amorphous Ga-Zn oxide (Ga:Zn = 5:1), Ga atom (with a share of the trapped electrons; neighbours O at 1.86, 1.97 and 1.98 Å; nearest metal Ga at 2.51 Å; 1.26 Å from the defect) at an O vacancy (charge 0; the missing O was bonded to 3 Ga; nearest metals Ga at 1.3 Å, Ga at 1.4 Å, Ga at 3.0 Å, Ga at 3.2 Å and Ga at 3.5 Å)
functional: r2SCAN ΔSCF
remark: not checked against measurements; a learned potential made the glass; includes a lasting rearrangement of the glass
gallium 2p core-level binding energy minus its mean value in the film without defects: -0.18 eV

amorphous InGaO_x (In/Ga = 1/2), Ga atom (neighbours O at 1.77, 1.78 and 1.78 Å; nearest metal Ga at 2.88 Å; 2.45 Å from the defect) at an O vacancy (charge +2; the missing O was bonded to 3 Ga; nearest metals Ga at 2.1 Å, Ga at 2.4 Å, Ga at 2.5 Å, In at 3.2 Å and Ga at 3.3 Å)
functional: r2SCAN ΔSCF
remark: not checked against measurements; a learned potential made the glass; without the cell's charged background, about 0.2 eV higher per unit of positive charge
gallium 2p core-level binding energy minus its mean value in the film without defects: 1.00 eV

SiO2 on the polar faces of GaN, Ga atom (bonded to 1 F at 1.77 Å and 3 N at 1.93 to 1.96 Å; bonded to the added F; 0.8 Å into the GaN from the interface at the Ga face (0001) of GaN) at an O vacancy with added 2 F (charge 0; 0.9 Å into the amorphous SiO2 from the interface at the Ga face (0001) of GaN) in a stack
functional: r2SCAN ΔSCF on HSE06 geometries
remark: atoms' shifts narrowly missed their lab check; one small model of the interface
shift in the gallium 2p core-electron binding energy from its mean inside the pristine GaN: -0.02 eV

amorphous In-Ga-Zn-O (In:Ga:Zn = 3:1:1), metal with a share of the trapped electrons at interstitial H (charge -1; with two electrons trapped on metals)
functional: LAK ΔSCF on r2SCAN geometries
remark: not checked against measurements; a learned potential made the glass; without the cell's charged background, about 0.2 eV higher per unit of positive charge; most sites may ionize in a larger cell; most sites include a lasting rearrangement of the glass; most sites are probably less stable than at charge +1
Ga 2p core-level shift (CLS) averaged over 9 Ga sites and referenced to the mean Ga binding energy in the defect-free film: -0.67 eV
Ga 2p BE shift vs. the defect-free film's Ga mean (lowest of 9 Ga sites): -0.94 eV
Ga 2p chemical shift with respect to the average Ga 2p binding energy in the defect-free film, highest of 9 sites where that atom is gallium: -0.28 eV

fully strained Al₀.₂₅Ga₀.₇₅N epilayer on GaN(0001), Ga atom (bonded to 4 N at 1.88 to 2.34 Å; 2.0 Å from the defect's centre; 0.9 Å into the GaN from the interface at the N face (000-1) of GaN) at interstitial H (charge +1; 2.8 Å into the GaN from the interface at the N face (000-1) of GaN) in a stack
functional: r2SCAN ΔSCF on HSE06 geometries
remark: atoms' shifts narrowly missed their lab check; one small model of the interface; the alloy is an ordered stand-in
shift in the gallium 2p core-electron binding energy from its mean inside the pristine GaN: 1.06 eV

GaSb-I, Hᵢ defect, charge +1, atom: Ga with 1 H at 1.81 Å and 3 Sb at 2.62 Å, 1.8 Å from the defect
functional: PBEsol ΔSCF on r2SCAN geometries
remark: such values missed their lab check, which had only other elements; one k-point can split like atoms by about 0.3 eV; less sure, as charge may have moved towards the hole
Ga 2p core-level shift (CLS) referenced to the ideal bulk crystal: 0.51 eV

wurtzite GaN in P6₃mc, As_N–V_Ga pair, charge -3, atom: Ga with 3 N at 1.97 to 1.98 Å and 1 As at 2.32 Å, 2.3 Å from the defect
functional: HSE06 ΔSCF on r2SCAN geometries
remark: such values missed their lab check, which had only other elements
Ga 2p core-level shift (CLS) referenced to the ideal bulk crystal: -1.52 eV

amorphous In-Ga-Zn-O (In:Ga:Zn = 2:1:3), Ga atom (with a share of the trapped electrons; neighbours O at 1.85, 1.95 and 1.98 Å; nearest metal In at 2.66 Å; 2.41 Å from the defect) at interstitial H (charge -1; as a hydroxyl; nearest metals Zn at 2.4 Å, Ga at 2.4 Å, In at 2.6 Å, In at 2.8 Å and Zn at 3.0 Å)
functional: HSE06 ΔSCF on r2SCAN geometries
remark: not checked against measurements; a learned potential made the glass; metals trap two of the electrons, and in HSE06 such forms are almost never as stable as charge +1; without the cell's charged background, about 0.2 eV higher per unit of positive charge
gallium 2p core-level binding energy minus its mean value in the film without defects: -0.35 eV

SiO₂/Al₀.₂₅Ga₀.₇₅N system (polar Al₀.₂₅Ga₀.₇₅N orientations), Ga atom (bonded to 3 N at 2.01 to 2.03 Å; 0.0 Å from the defect's centre; 0.5 Å into the Al0.25Ga0.75N from the interface at the metal face (0001) of Al0.25Ga0.75N) at a Ga dangling bond (backed by three N) (charge 0; spin moment 1 μB; 0.5 Å into the Al0.25Ga0.75N from the interface at the metal face (0001) of Al0.25Ga0.75N) in a stack
functional: HSE06 ΔSCF
remark: atoms' shifts narrowly missed their lab check; one small model of the interface; the mean of any spin-split line
Ga 2p BE shift vs. the same atom without the defect: 0.10 eV

amorphous In-Ga-Zn-O (In:Ga:Zn = 2:3:1), Ga atom (neighbours O at 1.80, 1.88 and 1.92 Å; H at 1.63 Å; nearest metal In at 2.97 Å; 1.63 Å from the defect) at interstitial H (charge -1; as H on metal; nearest metals Ga at 1.6 Å, In at 2.0 Å, Zn at 3.0 Å, Ga at 3.1 Å and In at 3.5 Å)
functional: HSE06 ΔSCF on r2SCAN geometries
remark: not checked against measurements; a learned potential made the glass; usually not the lowest form at this charge; includes a lasting rearrangement of the glass; without the cell's charged background, about 0.2 eV higher per unit of positive charge
gallium 2p core-level binding energy minus its mean value in the film without defects: -0.48 eV

amorphous In-Ga-Zn-O (In:Ga:Zn = 1:2:1), Ga atom (neighbours O at 1.82, 1.88 and 1.94 Å; H at 1.60 Å; nearest metal Zn at 3.15 Å; 1.6 Å from the defect) at an O vacancy holding one H (charge +1; as H on metal; the missing O was bonded to 1 In, 1 Ga and 1 Zn; nearest metals Ga at 1.8 Å, Zn at 2.3 Å, In at 2.6 Å, Ga at 3.2 Å and Zn at 3.3 Å)
functional: HSE06 ΔSCF on r2SCAN geometries
remark: not checked against measurements; a learned potential made the glass; without the cell's charged background, about 0.2 eV higher per unit of positive charge
gallium 2p core-level binding energy minus its mean value in the film without defects: 0.21 eV

zinc blende GaP, Mg_Ga–Te_P pair, charge 0, atom: Ga with 3 P at 2.33 to 2.34 Å and 1 Te at 2.61 Å, 2.6 Å from the defect
functional: HSE06 ΔSCF on r2SCAN geometries
remark: such values missed their lab check, which had only other elements; one k-point can split like atoms by about 0.3 eV
Ga 2p core-level shift (CLS) referenced to the ideal bulk crystal: 0.25 eV

amorphous In-Ga-Zn oxide (In:Ga:Zn = 3:1:2), nearest metal to an H on metal at an O vacancy holding one H (charge -1; with two electrons trapped on metals)
functional: HSE06 ΔSCF on r2SCAN geometries
remark: not checked against measurements; a learned potential made the glass; without the cell's charged background, about 0.2 eV higher per unit of positive charge; most sites may ionize in a larger cell; most sites are probably less stable than at charge +1
Ga 2p core-level shift (CLS) averaged over 4 Ga sites and referenced to the mean Ga binding energy in the defect-free film: -0.03 eV
Ga 2p BE shift vs. the defect-free film's Ga mean (lowest of 4 Ga sites): -0.33 eV
Ga 2p chemical shift with respect to the average Ga 2p binding energy in the defect-free film, highest of 4 sites where that atom is gallium: 0.58 eV
Zn 2p core-level shift (CLS) averaged over 9 Zn sites and referenced to the mean Zn binding energy in the defect-free film: 0.12 eV
Zn 2p BE shift vs. the defect-free film's Zn mean (lowest of 9 Zn sites): -0.48 eV
Zn 2p chemical shift with respect to the average Zn 2p binding energy in the defect-free film, highest of 9 sites where that atom is zinc: 0.49 eV

InGaZnO₄ in a low-density amorphous state at 5.24 g/cm³, Ga atom (with a share of the trapped electrons; neighbours O at 1.90, 1.91 and 1.96 Å; nearest metal Zn at 2.47 Å; 1.47 Å from the defect) at an O vacancy holding one H (charge -1; as H on metal; the missing O was bonded to 1 In, 1 Ga and 1 Zn; nearest metals Ga at 1.5 Å, Zn at 1.7 Å, In at 2.3 Å, Zn at 3.0 Å and Zn at 3.3 Å)
functional: LAK ΔSCF on r2SCAN geometries
remark: not checked against measurements; a learned potential made the glass; it may ionize in a larger cell; metals trap two of the electrons, and in HSE06 such forms are almost never as stable as charge +1; without the cell's charged background, about 0.2 eV higher per unit of positive charge
gallium 2p core-level binding energy minus its mean value in the film without defects: -0.67 eV

Ga₂O₃ in the amorphous state, Ga atom (with a share of the trapped electrons; neighbours O at 1.91, 1.93 and 1.95 Å; nearest metal Ga at 2.45 Å; 1.14 Å from the defect) at an O vacancy with one H 2.5 Å away (charge -1; as H on metal; the missing O was bonded to 3 Ga; the metals nearest to the vacant site are Ga at 1.1 Å, Ga at 1.6 Å, Ga at 2.5 Å, Ga at 3.1 Å and Ga at 3.4 Å)
functional: HSE06 ΔSCF on r2SCAN geometries
remark: not checked against measurements; a learned potential made the glass; metals trap two of the electrons; without the cell's charged background, about 0.2 eV higher per unit of positive charge
gallium 2p core-level binding energy minus its mean value in the film without defects: -0.12 eV

Si3N4 on the polar faces of Al0.25Ga0.75N, Ga atom (bonded to 1 H at 1.55 Å and 3 N at 1.98 to 1.99 Å; bonded to the added H; 0.7 Å into the Al0.25Ga0.75N from the interface at the metal face (0001) of Al0.25Ga0.75N) at interstitial H (charge -1; 0.9 Å into the amorphous Si3N4 from the interface at the metal face (0001) of Al0.25Ga0.75N) in a stack
functional: HSE06 ΔSCF
remark: atoms' shifts narrowly missed their lab check; one small model of the interface; a bond of the stack has broken
shift in the gallium 2p core-electron binding energy from its mean inside the pristine Al₀.₂₅Ga₀.₇₅N: -0.82 eV

amorphous InGaO_x (In/Ga = 1/5), Ga atom (with a share of the trapped electrons; neighbours O at 1.82, 1.86 and 1.91 Å; nearest metal Ga at 2.43 Å; 1.27 Å from the defect) at an O vacancy (charge 0; the missing O was bonded to 1 In and 2 Ga; nearest metals Ga at 1.3 Å, Ga at 1.8 Å, In at 2.4 Å, Ga at 3.3 Å and Ga at 3.6 Å)
functional: r2SCAN ΔSCF
remark: not checked against measurements; a learned potential made the glass
gallium 2p core-level binding energy minus its mean value in the film without defects: -1.04 eV

amorphous InGaO_x (In/Ga = 2/1), Ga atom (with a share of the trapped electrons; neighbours O at 1.90, 1.97 and 2.02 Å; nearest metal In at 3.17 Å; 1.74 Å from the defect) at an O vacancy (charge 0; the missing O was bonded to 1 In and 2 Ga; nearest metals Ga at 1.7 Å, Ga at 2.0 Å, In at 2.4 Å, In at 2.9 Å and Ga at 3.7 Å)
functional: r2SCAN ΔSCF
remark: not checked against measurements; a learned potential made the glass; it may ionize in a larger cell
gallium 2p core-level binding energy minus its mean value in the film without defects: -0.87 eV

amorphous In-Ga-Zn-O (In:Ga:Zn = 1:4:1), Ga atom (neighbours O at 1.94, 1.95, 1.99, 2.13 and 2.14 Å; H at 1.66 Å; nearest metal Zn at 2.63 Å; 1.66 Å from the defect) at an O vacancy holding two H (charge 0; as two H on metals; the missing O was bonded to 3 Ga and 1 Zn; nearest metals Ga at 1.7 Å, Ga at 2.0 Å, Ga at 2.4 Å, Zn at 2.7 Å and Ga at 3.5 Å)
functional: r2SCAN ΔSCF
remark: not checked against measurements; a learned potential made the glass
gallium 2p core-level binding energy minus its mean value in the film without defects: -0.40 eV